First-principles data

Task: estimate the GGA-PBE result for monoclinic lithium nickelate (C2/m, No. 12) (pressure: 10 GPa).
Answer: density of states within about 0.2 eV of the Fermi level 0.609 states/eV per atom, mean Fermi velocity 1.650 10⁵ m/s, spin polarisation near the Fermi level 100 % and largest spin moment on one atom 0.779 μB

Task: estimate the LAK result for orthorhombic LiAlHf2O6 (Pmm2, No. 25).
Answer: electron effective mass 0.50 electron masses

Task: estimate the GGA-PBE result for orthorhombic SnGe2SiO8 (Pmmm, No. 47) (biaxially strained by +1.5% in the (001) plane, cell otherwise fixed) (remark: doubtful).
Answer: mean electronic relative permittivity 4.608 and long-wavelength refractive index (mean over directions) 2.147

Task: estimate the r²SCAN result for a sheet of BSb.
Answer: calculated smallest direct gap 0.443 eV

Task: estimate the r²SCAN result for MgCd2ZnS4 (Pmmm) (at 9 GPa).
Answer: volume 17.2 Å³ per atom

Task: estimate the GGA-PBE result for face-centered cubic potassium metal.
Answer: calculated band gap 0.00 eV
Measurements on K (bcc, Im-3m) find a band gap of 0 eV (a metal, no gap).

Task: estimate the DFT-LDA result for a sheet of NbSe2.
Answer: density of states within about 0.2 eV of the Fermi level 0.867 states/eV per atom and mean in-plane Young's modulus of the sheet 82.50 N/m

Task: estimate the r²SCAN result for rhombohedral MoSeTe (R3m, No. 160).
Answer: calculated band gap 0.67 eV

Q: What does GGA-PBE give for a sheet of WSe2?
A: The ionization energy is 5.05 eV.

Q: What does PBE0@PBE give for a sheet of W2Se3Te (+2.25% uniaxial strain in its plane, at right angles to a shortest lattice vector) (remark: doubtful)?
A: The ionization energy is 5.74 eV.

Task: estimate the GGA-PBE result for monoclinic AgCuS2 (P2_1/c, No. 14).
Answer: lattice constant a 5.574 Å, lattice constant b 4.769 Å, lattice constant c 6.108 Å, density 4.922 g/cm³, mean distance to the nearest neighbour 2.325 Å and β of the conventional cell 101.8 °

Q: What does GGA-PBE give for hexagonal Fe2Re (P6_3/mmc, No. 194)?
A: The magnetic moment is 0.69 μB per atom.